DFT results

[PBEsol] β-lead dioxide, +1% (001) biaxial strain: E(ε) − E(0) = 1.050 meV per atom, average in-plane stress (tensile positive) = 1.441 GPa
[r2SCAN] H2V2O5 [C2/m]: net spin moment = 0.2 μB per atom
[SevenNet-l3i5 (machine-learned potential)] Ti4SnSb [P-6m2]: average volume per atom = 18 Å³ per atom
[rev-vdW-DF2] BaP2O4H4 [Ccce], ε_[001] = -0.5%, uniaxial: calculated Eg^dir = 5.174 eV
[MACE-MPA-0 (machine-learned potential)] Mo2CrNbN4 [P-3m1]: enthalpy of formation = -0.6 eV atom⁻¹
[PBEsol] LaFeSi3 [I4mm], uniaxial strain ∥ [110]: -4.5%, transverse dimensions constant: calculated bandgap energy = 0.0 eV
[MACE-MPA-0+D3(BJ) (machine-learned potential)] CaSnCd2O4 [Aem2]: average volume per atom = 14 Å³ per atom
[WC] Hf4Mn [I4/m], at the lattice parameters of Ta4Mn: average DOS within approximately ±0.2 eV of the Fermi level = 0.920 states/eV per atom
[LDA] Ge2Bi2S5 [P3m1], P3m1 ordering, 43% unlike pairs (remark: doubtful: it includes the strain energy of another functional's geometry): energy relative to the P-3m1 ordering with 29% unlike pairs = 29.45 meV per atom
[PBEsol] ordered Al0.25Ga0.75P0.25As0.5Sb0.25 [P1]: harmonic mean of the directional hole effective masses = 0.130 m_e
[HSE06] KBa2O6I [R-3]: lattice constant a = 6.228 Å, cell length c = 14.58 Å, density ρ = 5.459 g/cc, mean nearest-neighbour distance = 2.106 Å
[MS-PBEl] BiSbTe3 [R3m] (remark: doubtful: it relaxed to a cell whose proportions differ from the given one's by over 8%): average DOS within approximately ±0.2 eV of the Fermi level = 0.487 states/eV per atom